tetragonal Ti₄CoSb₂ (space group #140) was studied in r2SCAN, where its volume dependence of the magnetic moment, ∂ln m/∂ln V equals 4.56 and its inverse volume compressibility equals 93.7 GPa.